First-principles data

Cm2S3 in Pnma, no. 62
functional: r2SCAN
electrons per atom (filled shells, Cm 6d): 1.9
electrons per atom (filled shells, Cm 5f): 7.1
band centre from the valence band top (filled shells, Cm 5f): -2.58 eV
electrons per atom (filled shells, S 3p): 4.6
band centre from the valence band top (filled shells, S 3p): -2.28 eV

KMnInI4 in P21/m, no. 11
functional: r2SCAN+U+rVV10
energy above hull: 40 meV/atom
density: 4.24 g/cm³
formation energy with spin-orbit coupling: -0.939 eV/atom

BaCaCuGa in R3m
functional: r2SCAN+rVV10
bulk modulus: 21 GPa

Ca2GeBr6 in P-31m, no. 162
functional: r2SCAN+rVV10
mean Bader charge (Ca): 1.55 e
mean Bader charge (Ge): 1.01 e
mean Bader charge (Br): -0.69 e

BaCu2In5 in Immm, no. 71
functional: r2SCAN
electrons per atom (filled shells, In 5p): 2.3
band centre from the Fermi level (filled shells, In 5p): -3.19 eV

MgTeO4 in Pbcn, no. 60
functional: r2SCAN
electron density of states mass: 0.42 m_e
effective density of conduction states at 300 K: 6.9e+18 per cm³
distance to the next conduction band: 0.90 eV
hole mass: 5.4 m_e
hole density of states mass: 7.5 m_e
effective density of valence states at 300 K: 5.2e+20 per cm³

MgZrZn11 in C2/m, no. 12
functional: r2SCAN
permittivity at 633 nm (ε1): 6.2
permittivity at 633 nm (ε2): 33

Zn2Cr2O7 in C2/c
functional: HSE06
calculated band gap: 1.59 eV